We ran r2SCAN+rVV10 on Pca2₁ HfO₂ with 6.25% Ti on the cation sites (on a (001) polar-phase template at -1% epitaxial strain, in its own energetically favored orientation, one Hf₃₀Ti₂O₆₄ quasirandom configuration) and found that its effective coordination of Ti atoms is 6.3, its average first-shell bond length of Ti is 2.025 Å, its effective coordination of Hf atoms is 6.8, its average first-shell bond length of Hf is 2.122 Å, its effective coordination of O atoms is 3.4 and its average first-shell bond length of O is 2.112 Å.
When Pca2₁ Hf₀.₅Zr₀.₅O₂ with 25% Ti on the cation sites (relaxed lattice parameters and positions (zero stress), one Hf₁₂Zr₁₂Ti₈O₆₄ SQS, no configurational averaging) is calculated with r2SCAN+rVV10, the effective coordination of Ti atoms is 5.9, the average first-shell bond length of Ti is 2.008 Å, the effective coordination of Hf atoms is 6.7, the average first-shell bond length of Hf is 2.120 Å, the effective coordination of Zr atoms is 6.6 and the average first-shell bond length of Zr is 2.132 Å.